AM05 predicts that AgSc (space group P4/nmm, #129) has a N(E) within ~0.2 eV of EF of 1.394 states/eV per atom and a mean Fermi speed of 1.506 10⁵ m/s.
DFT (LDA) predicts that Pd (space group Fm-3m) has a N(E) within ~0.2 eV of EF of 2.066 states/eV per atom, a mean Fermi speed of 3.055 10⁵ m/s, a G_VRH of 54.41 GPa, a Young's modulus (Voigt–Reuss–Hill average) of 151.1 GPa, an elastic modulus C11 of 268.7 GPa and an elastic modulus C12 of 205.9 GPa. In experiments on it, the shear modulus is 43 GPa (polycrystal), the Young's modulus is 117 GPa (99.5% purity), the C11 is 222.13 GPa (single crystal, 293 K, ultrasonic) and the C12 is 176.1 GPa (fcc).